Calculated properties

PBE gives zinc silicon nitride (ZnSiN₂) (space group R-3m) (-2% biaxial strain in the (0001) plane) a static dielectric constant of 47.6.

PBE gives KAgGeF₆ (space group F-43m) a static dielectric constant of 7.9.